{"formula": "Sr₂NiFeO₆", "sg": "Fm-3m", "xc": "r²SCAN+U", "interband part of Im ε(ω) at a photon energy of 3 eV": 8.9, "interband part of Im ε(ω) at a photon energy of 5 eV": 1.0}
{"formula": "RuBi₄", "sg": "P4/nbm", "xc": "r²SCAN+rVV10", "interband part of Im ε(ω) at a photon energy of 0.5 eV": 78, "interband part of Im ε(ω) at a photon energy of 0.75 eV": 51, "interband part of Im ε(ω) at a photon energy of 1 eV": 37, "interband part of Im ε(ω) at a photon energy of 1.25 eV": 28, "interband part of Im ε(ω) at a photon energy of 1.5 eV": 24, "interband part of Im ε(ω) at a photon energy of 2 eV": 28}
{"formula": "ScTiAl₆", "sg": "P-6m2", "xc": "r2SCAN", "interband part of Im ε(ω) at a photon energy of 3 eV": 23, "interband part of Im ε(ω) at a photon energy of 5 eV": 13}
{"formula": "dicalcium nitride", "sg": "P-3m1", "xc": "r²SCAN+rVV10", "interband part of Im ε(ω) at a photon energy of 3 eV": 6.3, "interband part of Im ε(ω) at a photon energy of 5 eV": 2.5}
{"formula": "Ta₂MoB₆", "sg": "P6/mmm", "xc": "r2SCAN", "interband part of Im ε(ω) at a photon energy of 3 eV": 8.7, "interband part of Im ε(ω) at a photon energy of 5 eV": 9.3}
{"formula": "BaPt₂Ga", "sg": "P6₃/mmc", "xc": "r2SCAN", "interband part of Im ε(ω) at a photon energy of 3 eV": 7.8, "interband part of Im ε(ω) at a photon energy of 5 eV": 5.2}
{"formula": "Ca₃Zn₂Sn₄", "sg": "C2/m", "xc": "r2SCAN", "interband part of Im ε(ω) at a photon energy of 3 eV": 21, "interband part of Im ε(ω) at a photon energy of 5 eV": 5.8}
{"formula": "Ta₃Ga", "sg": "Cmcm", "xc": "r2SCAN", "interband part of Im ε(ω) at a photon energy of 0.5 eV": 71, "interband part of Im ε(ω) at a photon energy of 0.75 eV": 52, "interband part of Im ε(ω) at a photon energy of 1 eV": 45, "interband part of Im ε(ω) at a photon energy of 1.25 eV": 38, "interband part of Im ε(ω) at a photon energy of 1.5 eV": 31, "interband part of Im ε(ω) at a photon energy of 2 eV": 27}
{"formula": "NbV5Mo6", "sg": "Immm", "xc": "r2SCAN", "interband part of Im ε(ω) at a photon energy of 3 eV": 23, "interband part of Im ε(ω) at a photon energy of 5 eV": 16}
{"formula": "ScAuZnGa", "sg": "F-43m", "xc": "r2SCAN", "interband part of Im ε(ω) at a photon energy of 3 eV": 11, "interband part of Im ε(ω) at a photon energy of 5 eV": 7.5}
{"formula": "CuZn₃", "sg": "P6₃/mmc", "xc": "r2SCAN", "interband part of Im ε(ω) at a photon energy of 0.5 eV": 6.5, "interband part of Im ε(ω) at a photon energy of 0.75 eV": 2.1, "interband part of Im ε(ω) at a photon energy of 1 eV": 1.1, "interband part of Im ε(ω) at a photon energy of 1.25 eV": 1.8, "interband part of Im ε(ω) at a photon energy of 1.5 eV": 4.1, "interband part of Im ε(ω) at a photon energy of 2 eV": 14}
{"formula": "Y₃Ni₄Zn₂", "sg": "C2/m", "xc": "r2SCAN", "interband part of Im ε(ω) at a photon energy of 0.5 eV": 84, "interband part of Im ε(ω) at a photon energy of 0.75 eV": 52, "interband part of Im ε(ω) at a photon energy of 1 eV": 35, "interband part of Im ε(ω) at a photon energy of 1.25 eV": 24, "interband part of Im ε(ω) at a photon energy of 1.5 eV": 21, "interband part of Im ε(ω) at a photon energy of 2 eV": 18}
{"formula": "Y6Mg23Si", "sg": "Fm-3m", "xc": "r2SCAN", "interband part of Im ε(ω) at a photon energy of 3 eV": 7.6, "interband part of Im ε(ω) at a photon energy of 5 eV": 2.7}
{"formula": "BaPt₂O₄", "sg": "I4₁/a", "xc": "r2SCAN", "interband part of Im ε(ω) at a photon energy of 0.5 eV": 65, "interband part of Im ε(ω) at a photon energy of 0.75 eV": 19, "interband part of Im ε(ω) at a photon energy of 1 eV": 9.0, "interband part of Im ε(ω) at a photon energy of 1.25 eV": 4.0, "interband part of Im ε(ω) at a photon energy of 1.5 eV": 1.7, "interband part of Im ε(ω) at a photon energy of 2 eV": 0.62}
{"formula": "La₂Pd₃Ga", "sg": "Fmmm", "xc": "r2SCAN", "interband part of Im ε(ω) at a photon energy of 0.5 eV": 73, "interband part of Im ε(ω) at a photon energy of 0.75 eV": 54, "interband part of Im ε(ω) at a photon energy of 1 eV": 35, "interband part of Im ε(ω) at a photon energy of 1.25 eV": 21, "interband part of Im ε(ω) at a photon energy of 1.5 eV": 17, "interband part of Im ε(ω) at a photon energy of 2 eV": 11}
{"formula": "Sr₂PtCu₃Sb₄", "sg": "P-4m2", "xc": "r2SCAN", "interband part of Im ε(ω) at a photon energy of 3 eV": 11, "interband part of Im ε(ω) at a photon energy of 5 eV": 7.7}
{"formula": "Zr2NbRu5Si2", "sg": "P4/mbm", "xc": "r2SCAN", "interband part of Im ε(ω) at a photon energy of 3 eV": 25, "interband part of Im ε(ω) at a photon energy of 5 eV": 14}
{"formula": "SrIrIn₂Ga₂", "sg": "Pmma", "xc": "r2SCAN", "interband part of Im ε(ω) at a photon energy of 0.5 eV": 30, "interband part of Im ε(ω) at a photon energy of 0.75 eV": 13, "interband part of Im ε(ω) at a photon energy of 1 eV": 17, "interband part of Im ε(ω) at a photon energy of 1.25 eV": 17, "interband part of Im ε(ω) at a photon energy of 1.5 eV": 20, "interband part of Im ε(ω) at a photon energy of 2 eV": 31}
{"formula": "Hf₂NiZnN", "sg": "P4/nmm", "xc": "r2SCAN", "interband part of Im ε(ω) at a photon energy of 3 eV": 9.6, "interband part of Im ε(ω) at a photon energy of 5 eV": 7.7}
{"formula": "1T-hafnium ditelluride", "xc": "r²SCAN+rVV10", "interband part of Im ε(ω) at a photon energy of 0.5 eV": 0.03, "interband part of Im ε(ω) at a photon energy of 0.75 eV": 0.07, "interband part of Im ε(ω) at a photon energy of 1 eV": 7.0, "interband part of Im ε(ω) at a photon energy of 1.25 eV": 16, "interband part of Im ε(ω) at a photon energy of 1.5 eV": 25, "interband part of Im ε(ω) at a photon energy of 2 eV": 13}
{"formula": "BaSrRuO₄", "sg": "I4mm", "xc": "r2SCAN", "interband part of Im ε(ω) at a photon energy of 3 eV": 2.5, "interband part of Im ε(ω) at a photon energy of 5 eV": 2.3}
{"formula": "SrPd₂GaAl", "sg": "P4/nmm", "xc": "r2SCAN", "interband part of Im ε(ω) at a photon energy of 3 eV": 4.9, "interband part of Im ε(ω) at a photon energy of 5 eV": 5.0}
{"formula": "Pd₄Sn₃", "sg": "I4/mmm", "xc": "r2SCAN", "interband part of Im ε(ω) at a photon energy of 0.5 eV": 76, "interband part of Im ε(ω) at a photon energy of 0.75 eV": 50, "interband part of Im ε(ω) at a photon energy of 1 eV": 36, "interband part of Im ε(ω) at a photon energy of 1.25 eV": 30, "interband part of Im ε(ω) at a photon energy of 1.5 eV": 28, "interband part of Im ε(ω) at a photon energy of 2 eV": 15}
{"formula": "ScCu", "sg": "Cmcm", "xc": "r2SCAN", "interband part of Im ε(ω) at a photon energy of 0.5 eV": 93, "interband part of Im ε(ω) at a photon energy of 0.75 eV": 64, "interband part of Im ε(ω) at a photon energy of 1 eV": 36, "interband part of Im ε(ω) at a photon energy of 1.25 eV": 34, "interband part of Im ε(ω) at a photon energy of 1.5 eV": 21, "interband part of Im ε(ω) at a photon energy of 2 eV": 10}
{"formula": "TaRh₄Zn₃", "sg": "P4/mmm", "xc": "r2SCAN", "interband part of Im ε(ω) at a photon energy of 0.5 eV": 29, "interband part of Im ε(ω) at a photon energy of 0.75 eV": 33, "interband part of Im ε(ω) at a photon energy of 1 eV": 25, "interband part of Im ε(ω) at a photon energy of 1.25 eV": 24, "interband part of Im ε(ω) at a photon energy of 1.5 eV": 22, "interband part of Im ε(ω) at a photon energy of 2 eV": 23}
{"formula": "Hf₄RhZn₃", "sg": "P4/mmm", "xc": "r2SCAN", "interband part of Im ε(ω) at a photon energy of 0.5 eV": 44, "interband part of Im ε(ω) at a photon energy of 0.75 eV": 32, "interband part of Im ε(ω) at a photon energy of 1 eV": 30, "interband part of Im ε(ω) at a photon energy of 1.25 eV": 31, "interband part of Im ε(ω) at a photon energy of 1.5 eV": 30, "interband part of Im ε(ω) at a photon energy of 2 eV": 24}
{"formula": "Y₂FeAgC", "sg": "P4/mmm", "xc": "r2SCAN", "interband part of Im ε(ω) at a photon energy of 3 eV": 10, "interband part of Im ε(ω) at a photon energy of 5 eV": 4.6}
{"formula": "Li₃In₂", "sg": "R-3m", "xc": "r2SCAN", "interband part of Im ε(ω) at a photon energy of 3 eV": 20, "interband part of Im ε(ω) at a photon energy of 5 eV": 2.9}
{"formula": "CaAu₂Ga", "sg": "P6₃/mmc", "xc": "r2SCAN", "interband part of Im ε(ω) at a photon energy of 0.5 eV": 53, "interband part of Im ε(ω) at a photon energy of 0.75 eV": 68, "interband part of Im ε(ω) at a photon energy of 1 eV": 47, "interband part of Im ε(ω) at a photon energy of 1.25 eV": 23, "interband part of Im ε(ω) at a photon energy of 1.5 eV": 14, "interband part of Im ε(ω) at a photon energy of 2 eV": 6.4}
{"formula": "Sc3Pd3In2Sn", "sg": "Amm2", "xc": "r2SCAN", "interband part of Im ε(ω) at a photon energy of 3 eV": 13, "interband part of Im ε(ω) at a photon energy of 5 eV": 8.2}
{"formula": "Zr₂AuSb₃", "sg": "P-4m2", "xc": "r2SCAN", "interband part of Im ε(ω) at a photon energy of 3 eV": 18, "interband part of Im ε(ω) at a photon energy of 5 eV": 10}
{"formula": "YScRh", "sg": "P2₁/m", "xc": "r2SCAN", "interband part of Im ε(ω) at a photon energy of 0.5 eV": 55, "interband part of Im ε(ω) at a photon energy of 0.75 eV": 25, "interband part of Im ε(ω) at a photon energy of 1 eV": 22, "interband part of Im ε(ω) at a photon energy of 1.25 eV": 26, "interband part of Im ε(ω) at a photon energy of 1.5 eV": 25, "interband part of Im ε(ω) at a photon energy of 2 eV": 13}